Simulation summary

Within PBEsol ΔSCF on r2SCAN+rVV10 geometries, a surface Mo atom (bonded to 10 Mo, and to Si of the adsorbate; 0.1 Å below the adsorbate-free surface's top heavy atom) beside reacted Si2Cl6 (split into 2 × ClSi (on Mo) and 4 × Cl (on Mo)) on Mo(110) (clean surface) (adsorbed at an areal density of 0.89/nm²) (remark: its lab check passed, but had no case like this; other products may be lower) is found to have a core-level Mo 3d5/2 binding energy (from the Fermi level, calibrated to one measured line) of 227.57 eV and a core-level Mo 3d5/2 binding-energy shift (relative to the substrate's own line) of -0.32 eV.